r²SCAN+rVV10 shifted to the HSE06 gap run on Cs3AcBi2O6 (P-3m1) finished: direct absorption onset at α = 1 μm⁻¹ = 4.16 eV, calculated absorption edge offset above E_g = 0.22 eV, direct absorption onset at α = 10 μm⁻¹ = 4.18 eV, α_direct at λ = 589 nm = 0.00 per μm, ideal PCE at 0.5 μm absorber thickness (direct transitions only) = 0.0 %
r²SCAN run on NaLiHfF6 (P-31c) finished: binding energy per atom relative to free atoms (SOC included) = 5.20 eV/atom
r²SCAN+U shifted to the HSE06 gap run on CoTa2O6 (P321) finished: direct absorption onset at α = 1 μm⁻¹ = 4.05 eV, calculated absorption edge offset above E_g = 0.16 eV, direct absorption onset at α = 10 μm⁻¹ = 4.32 eV, α_direct at λ = 589 nm = 0.00 per μm, ideal PCE at 0.5 μm absorber thickness (direct transitions only) = 0.0 %
r²SCAN run on ZrAu3 (Pmmn) finished: bare conduction-electron plasma energy E_p = 4.41 eV, minimum unscreened plasma energy over polarizations = 3.63 eV, energy of the lowest plasmon mode = 11.94 eV, solar absorptance of an opaque sample = 45 %, T_vis of a 10 nm film = 27 %, width of the energy range where the principal components of Re ε differ in sign = 0.00 eV
r²SCAN+rVV10 shifted to the HSE06 gap run on C6H8O3 (P21/c) finished: static refractive index n(0) = 1.62, high-frequency dielectric constant = 2.61, real refractive index (589 nm) = 1.63, long-wavelength birefringence = 0.074, birefringence at 589 nm = 0.078, constringence = 61
r²SCAN run on Y2Rh5SiB2 (P4/mbm) finished: ΔE_f = -0.87 eV/atom
r²SCAN run on Li3EuMnN3 (R-3) finished: in-plane (ab) hole effective mass = 9.0 m0
r²SCAN+U run on Li4FeSi2O7 (Cc) finished: m_e* (⊥ ab) = 26 m0, effective electron mass in the b direction = 50 m0